Calculated properties

[HSE06+D3(BJ)] Sn2Se3Te (space group Pm), Al substituting for Sn (next to 5 Se and 1 Te), 1 in 8 (remark: doubtful: it includes the strain energy of another functional's geometry): substitutional energy = -0.58 eV
[TASK] Ba4BiI5 (space group Immm): theoretical widest band gap in the vicinity of the Fermi level = 2.549 eV, theoretical energy gap between occupied and unoccupied states = 2.549 eV
[DFT (PBEsol)] BiCo2F9 (space group P321, trigonal), chlorine incorporated on the fluorine sublattice (next to 1 Co), sublattice concentration 1/27 (remark: not the ground state): substitutional energy = 1.98 eV
[DFT (PBEsol)] Y2CrMoCSi2 (space group Cm), (010) surface, 3.7 Å film: mean density of states in a window of roughly ±0.2 eV centred on EF = 0.763 states/eV per atom
[DFT (PBEsol)] W7Mo5 (space group C2/m, monoclinic), (100) face, 6.7 Å thick layer: surface energy = 3.45 J/m²
[HSE06 hybrid DFT] NaZnAsO4 (sodium zinc arsenate) (space group I-4, tetragonal), (100) face, 10.2 Å thick layer: theoretical energy gap = 4.43 eV
[r2SCAN+SOC] Rh2AsBi (space group P2_1/c, monoclinic), (010) face, 9.8 Å thick layer: mean density of states in a window of roughly ±0.2 eV centred on EF = 0.409 states/eV per atom
[r2SCAN meta-GGA] Sc5Ru4Ga (space group P4/mmm, tetragonal): lattice constant a = 3.238 Å, unit-cell edge length c = 16.01 Å
[DFT (PBEsol)] WPt2Ni2 (space group C2/m, monoclinic), (100) face, 9.0 Å thick layer: surface energy = 3.29 J/m²
[r2SCAN meta-GGA] Ca3V2O8 (space group C2/m), Ir substituting for Ca (site 1 of 2), 1 in 12 (remark: doubtful: the cell's symmetry or starting geometry may have kept it from a lower structure): substitutional energy = 8.67 eV
[DFT-LDA] Ta4N5, thin film exposing the (100) face, ca. 14 Å thick: WF = 3.13 eV
[rev-vdW-DF2] Ta2NbMo2S10 (space group P1, triclinic), nitrogen incorporated on the sulfur sublattice (site 5 of 10), sublattice concentration 1/20 (remark: doubtful: it includes the strain energy of another functional's geometry): substitutional energy = 1.42 eV